{"compound": "ZrC", "space_group": "Fm-3m", "system": "dissolved Sc, rich limits set by the pure elements or spontaneous vacancies, ignoring other compounds", "method": "PBEsol on r²SCAN geometries", "remark": "the same calculation in r2SCAN missed its lab check; this route is in doubt", "equilibrium activation energy Q for diffusion via Zr vacancies in the Zr-rich limit, measured from its lowest-energy site [eV]": 12.07, "equilibrium activation energy for diffusion by the Zr vacancy mechanism, relative to its most stable site (C-rich limit) [eV]": 11.10}
{"compound": "ZrN", "space_group": "Fm-3m, no. 225", "system": "Y in solid solution, Δμi ≤ 0 and vacancy E_f ≥ 0 as the only bounds on the rich limits, no limits from other compounds", "method": "optB86b-vdW on r²SCAN geometries", "remark": "the same calculation in r2SCAN missed its lab check", "equilibrium activation energy Q for diffusion via Zr vacancies in the Zr-rich limit, measured from its lowest-energy site [eV]": 7.23, "equilibrium activation energy for diffusion by the Zr vacancy mechanism, relative to its most stable site (N-rich limit) [eV]": 4.41}
{"compound": "ZrSi2", "space_group": "Cmcm, no. 63", "system": "Sc in solid solution, Δμi ≤ 0 and vacancy E_f ≥ 0 as the only bounds on the rich limits, no limits from other compounds", "method": "r²SCAN", "remark": "this method missed its lab check", "equilibrium activation energy Q for diffusion via Zr vacancies in the Zr-rich limit, measured from its lowest-energy site [eV]": 8.26, "equilibrium activation energy for diffusion by the Zr vacancy mechanism, relative to its most stable site (Si-rich limit) [eV]": 6.68}
{"compound": "ZrB2", "space_group": "P6/mmm, no. 191", "system": "Mn in solid solution, Δμi ≤ 0 and vacancy E_f ≥ 0 as the only bounds on the rich limits, no limits from other compounds", "method": "PBEsol on r²SCAN geometries", "remark": "the same calculation in r2SCAN missed its lab check; may not be converged with the cell's size; this route is in doubt", "equilibrium activation energy Q for diffusion via Zr vacancies in the Zr-rich limit, measured from its lowest-energy site [eV]": 11.11, "equilibrium activation energy for diffusion by the Zr vacancy mechanism, relative to its most stable site (B-rich limit) [eV]": 7.49}